First-principles data

ruthenium aluminide (Pm-3m), [011]-oriented step edge on the aluminum-terminated (100) face, unreconstructed, one layer high, from the vicinal (2 -1 1) surface with terraces 4.2 Å wide, second lowest-energy edge termination in PBEsol at midway chemical potentials, whose least coordinated atom is Al with 4 neighbours, with 1 more Al atom per period than the crystal and its terraces would have | DFT (PBEsol) (remark: the same calculation in r2SCAN+rVV10 missed its lab check) | step formation energy per period (chemical potentials midway between the pure elements' limits): 1908 meV | step formation energy per length (chemical potentials midway between the pure elements' limits): 453.0 meV/Å | step formation energy per period (Ru-rich, at pure Ru's chemical potential): 2522 meV | step formation energy per period (Al-rich, at pure Al's chemical potential): 1293 meV
titanium nitride (Fm-3m), densely packed B-step with triangular microfacets on the N termination of the (111) surface, (553) vicinal model, 11.2 Å terrace width, non-reconstructed one-layer step, energetically preferred edge termination in PBEsol halfway between the chemical potential limits, 3-coordinate N as its lowest-coordinated atom, nitrogen deficiency of 0.67 atoms per edge repeat referenced to crystal and terraces | r2SCAN+rVV10 on rescaled PBEsol geometries (remark: this method missed its lab check; a single point with large forces left, so relaxing it would change the energy; the unreconstructed terrace may be unstable against steps) | step formation energy per period (chemical potentials midway between the pure elements' limits): -285 meV | step formation energy per length (chemical potentials midway between the pure elements' limits): -95.2 meV/Å | step formation energy per period (Ti-rich, at pure Ti's chemical potential): -1649 meV | step formation energy per period (N-rich, at pure N's chemical potential): 1079 meV
cobalt disilicide, {100}-microfaceted close-packed step (A step) on the (111) surface, cubic fluorite, unreconstructed, terrace termination: full Si-Co-Si layer, step height: one layer, vicinal plane: (113), terrace width: 5.4 Å, edge: lowest in PBEsol energy at midpoint μ, least coordinated edge atom: Si (CN 5), Si excess over bulk and terraces: 1 per period | DFT (PBEsol) (remark: the same calculation in r2SCAN+rVV10 missed its lab check) | step formation energy per period (chemical potentials midway between the pure elements' limits): 889 meV | step formation energy per length (chemical potentials midway between the pure elements' limits): 236.5 meV/Å | step formation energy per period (Co-rich, at pure Co's chemical potential): 1326 meV | step formation energy per period (Si-rich, at pure Si's chemical potential): 451 meV
copper (Fm-3m), [011] step on the (100) surface, non-reconstructed (3 -1 1) vicinal slab, 1 ML step height, 3.8 Å terrace width | LDA on rescaled PBEsol geometries (remark: the same calculation in r2SCAN+rVV10 missed its lab check) | step formation energy per period: 198 meV | step formation energy per length: 79.3 meV/Å
ruthenium (P6₃/mmc), [0001] step on the (10-10) surface, single-height step modelled by the stepped (2-1-10) surface without reconstruction, terraces 4.0 Å across ending in two closely spaced planes, edge termination ranked second in stability by PBEsol, whose most undercoordinated atom is 5-coordinate Ru | RPBE on rescaled PBEsol geometries (remark: the same calculation in r2SCAN+rVV10 missed its lab check) | step formation energy per period: 1021 meV | step formation energy per length: 237.4 meV/Å
molybdenum (Im-3m), [010] step on the (100) surface, non-reconstructed (501) vicinal slab, 1 ML step height, 7.8 Å terrace width | DFT (PBEsol) (remark: the same calculation in r2SCAN+rVV10 missed its lab check; not converged with the slab's thickness or the k-mesh) | step formation energy per period: 39 meV | step formation energy per length: 12.4 meV/Å
molybdenum disilicide, [3-31] step on the (110) surface, C11b structure, unreconstructed, one layer high, from the vicinal (3 2 -3) surface with terraces 5.6 Å wide | r2SCAN+rVV10 on rescaled PBEsol geometries (remark: this method missed its lab check) | step formation energy per period: 1202 meV | step formation energy per length: 153.5 meV/Å
Ag (Fm-3m), B step (close-packed, with a triangular microfacet) on the (111) surface, unreconstructed, one layer high, from the vicinal (775) surface with terraces 15.7 Å wide | LDA on rescaled PBEsol geometries (remark: the same calculation in r2SCAN+rVV10 missed its lab check) | step formation energy per period: 264 meV | step formation energy per length: 93.4 meV/Å
tungsten (Im-3m), [1-11] step on the (110) surface, non-reconstructed (5 4 -1) vicinal slab, 1 ML step height, 11.6 Å terrace width | LDA on rescaled PBEsol geometries (remark: the same calculation in r2SCAN+rVV10 missed its lab check) | step formation energy per period: 550 meV | step formation energy per length: 202.1 meV/Å
aluminum (Fm-3m), loosely packed step along the [11-2] direction on the (111) facet, non-reconstructed (243) vicinal slab, 1 ML step height, 8.5 Å terrace width | r2SCAN+rVV10 on rescaled PBEsol geometries (remark: this method missed its lab check) | step formation energy per period: 517 meV | step formation energy per length: 106.0 meV/Å
Rh (Fm-3m), step along [011] on the (100) surface, unreconstructed, one layer high, from the vicinal (3 -1 1) surface with terraces 4.0 Å wide | RPBE on rescaled PBEsol geometries (remark: the same calculation in r2SCAN+rVV10 missed its lab check) | step formation energy per period: 180 meV | step formation energy per length: 66.3 meV/Å
nickel monoaluminide (Pm-3m), [1-10] step on the (110) surface, single-height unreconstructed steps separated by 11.4 Å terraces on (4 4 -1), edge termination ranked second in stability by PBEsol at the centre of the chemical potential window, lowest coordination number 7 on Ni, 0.5 Al atoms missing per period with respect to bulk and terraces | DFT (PBEsol) (remark: the same calculation in r2SCAN+rVV10 missed its lab check) | step formation energy per period (chemical potentials midway between the pure elements' limits): 897 meV | step formation energy per length (chemical potentials midway between the pure elements' limits): 221.5 meV/Å | step formation energy per period (Ni-rich, at pure Ni's chemical potential): 557 meV | step formation energy per period (Al-rich, at pure Al's chemical potential): 1237 meV